Rh$_{8}$Cu$_{3}$Ga$_{5}$ intermetallic (Pm$\bar{3}$m, #221)
functional: r²SCAN
volume per atom: 13 Å³/atom

KCuPtCl6 (R3)
functional: HSE06
theoretical E$_{gap}$: 1.3 eV

indium zirconium bromide In$_{2}$ZrBr$_{6}$ (P$\bar{3}$1c, #163), no spin
functional: r²SCAN+rVV10
E$_{f}$: -1.2 eV/atom

yttrium copper telluride YCuTe$_{2}$ (P3m1, #156)
functional: r²SCAN, from the elastic constants
compressional wave speed in the polycrystal: 3.86 km/s
polycrystalline shear wave velocity v$_{s}$: 2.10 km/s
elastic Debye temperature: 227 K

Ga$_{2}$BaB$_{2}$O$_{7}$ (Cmcm, #63)
functional: HSE06
theoretical E$_{gap}$: 6.0 eV

LaTiO2N (Imma)
functional: r²SCAN
theoretical E$_{gap}$: 1.3 eV

calcium cobalt silicide CaCo$_{2}$Si$_{2}$ (I4/mmm, #139)
functional: r²SCAN
bulk modulus: 120 GPa

Hf$_{2}$Ni$_{7}$ intermetallic (C2/m, #12)
functional: PBE
bulk modulus: 188 GPa